With r2SCAN+rVV10, we obtain for monoclinic BaCdAlF7 in P2/c an E_f of -3.64 eV per atom.
Calculations on tetragonal ordered Mg0.4Cd0.6Te0.2S0.8 in I-4m2 with r2SCAN+rVV10 yield a crystal density of 4.16 g/cm^3, an energy above the lowest-energy combination of other phases of 51 meV per atom and a cohesion energy of 3.29 eV per atom.
Calculations on a (100)-oriented tetragonal TaNb2O6 surface in P-421m with r²SCAN yield an E_ad of H using r²SCAN of -0.41 eV.
With r²SCAN, we obtain for orthorhombic NaAlSe2 in Pna21 a crystal density of 3.25 g/cm^3, an energy above the lowest-energy combination of other phases of 9 meV per atom and a cohesion energy of 3.65 eV per atom.